formula, case, functional, remark, core-level Al 2p3/2 binding-energy shift (relative to the substrate's own line) [eV], initial-state part of the Al 2p3/2 shift (relative to the substrate's own line) [eV], final-state (screening) part of the Al 2p3/2 shift (relative to the substrate's own line) [eV]
"bare, unpassivated (0001) surface of the α polymorph of Al2O3", "surface Al atom (bonded to 3 O and H; 0.3 Å above the adsorbate-free surface's top heavy atom) beside intact adsorbed BH3, coverage = 0.73/nm2", r2SCAN ΔSCF on r2SCAN+rVV10 geometries, "its lab check passed, but had no case like this", 0.27, -0.08, 0.35